MoTaZr2C4 [R3m, rhombohedral]
functional: PBEsol
single-crystal elastic constant C33: 509.4 GPa
single-crystal elastic constant C44: 228.0 GPa
Poisson's ratio (Hill): 0.226
v_L (polycrystal): 7.758 km/s
transverse elastic wave velocity in the polycrystal: 4.617 km/s
elastic-constant Debye temperature T_D: 673.4 K

HfWRuC [P-6m2], neutral C interstitial, 32-atom cell, from the pure elements
functional: HSE06
remark: doubtful: it includes the strain energy of another functional's geometry
energy of formation: 0.0 eV

BaCd [Pm-3m], (110) surface, 11.7 Å film
functional: PBEsol
γ_surf: 0.5 J/m^2

Ba3SiCl2 [Immm, orthorhombic]
functional: PBEsol
lowest zone-centre optic mode frequency (negative when imaginary): 61.01 cm⁻¹

Sn5Cu2AgAu4 [P3m1, trigonal]
functional: PBEsol
density of electronic states g(E) within roughly 0.4 eV on either side of the Fermi level: 0.379 states/eV per atom

Al11Hf5 [P4mm, tetragonal], neutral Al monovacancy (site 4 of 7), cell size N_atoms = 32
functional: r2SCAN
avg. 1NN radial relaxation around the defect (+ outward, − inward): -0.016 angstrom
maximum displacement of a host atom from its unrelaxed position: 0.067 angstrom

TaNbW2Co12 [Fmm2]
functional: r2SCAN
remark: doubtful
formation energy referenced to the Pmm2 phases of TaWCo6 and NbWCo6: -0.022 meV/atom

Ru [R-3m, rhombohedral], (0001) surface plane, thickness t = 4.3 Å
functional: PBEsol+DMFT
calculated band gap: 0.0 eV
expt.: bulk Ru (hexagonal, P63/mmc): band gap = 0 eV (a metal, no gap)

Hg3STe2 [Imm2, orthorhombic], (100) surface plane, thickness t = 6.7 Å
functional: HSE06
conduction band minimum below the vacuum level: 4.1 eV

GaZnRu2Sc4 [R-3m, rhombohedral]
functional: r2SCAN
E_f: -0.6 eV atom⁻¹

MoCoGe, (001) film, about 14 Å thick (on the ordered crystal's own axes), with Hf for the outermost Mo
functional: PBEsol
mean nearest-neighbour (NN) spacing: 2.411 angstrom
z_max − z_min of the atomic positions: 12.93 angstrom
substituent–host NN distance in the slab: 2.628 angstrom

PtMo2C [P-3m1, trigonal], (10-10) surface plane, thickness t = 10.0 Å
functional: LDA
density of electronic states g(E) within roughly 0.2 eV on either side of the Fermi level: 0.721 states/eV per atom

BiPdBaSb [Cmcm, orthorhombic]
functional: optB88-vdW
remark: doubtful: it includes the strain energy of another functional's geometry
E_f: -0.6 eV atom⁻¹

PdPtTiMg [F-43m, cubic], neutral Pt monovacancy, vs. pure elements, 32 atoms/cell
functional: r2SCAN
energy of formation: 2.6 eV

MoCo8 [I4/mmm]
functional: PBEsol+DMFT
largest local d moment surviving at long times in the paramagnet: 0.475 μ_B
maximum instantaneous local moment of a d shell: 1.763 μ_B
mass enhancement factor: 1.808

Ga5Pd2Sr [Immm, orthorhombic], La incorporated on the Sr sublattice, substitution level 1/4
functional: HSE06
density of electronic states g(E) within roughly 0.4 eV on either side of the Fermi level: 0.252 states/eV per atom